First-principles data

Crystal & System & Theory & Result \\
\hline
Sn_Ti defect at a depth of 0.6 Å in Si/Ti-terminated C54-TiSi2(131) & Sn relaxes to an off-site position, axes chosen so that a < b < c & rev-vdW-DF2 & height of Sn relative to the top atomic plane of the clean surface 1.45 Å; distance of Sn from the ideal lattice position 2.10 Å; shortest d(Sn–Si) 2.82 Å; shortest d(Sn–Ti) 3.16 Å; Bader charge on Sn 0.15 e; maximum atomic displacement d_max in the host 0.29 Å \\
Sn substituting for one Ti atom at a depth of 3.8 Å in Si/Ti-terminated Ti5Si3(0001) & - & rev-vdW-DF2 & height of Sn relative to the top atomic plane of the clean surface -3.75 Å; distance of Sn from the ideal lattice position 0.10 Å; shortest d(Sn–Ti) 2.63 Å; shortest d(Sn–Si) 2.72 Å; Bader charge on Sn -0.15 e; maximum atomic displacement d_max in the host 0.17 Å \\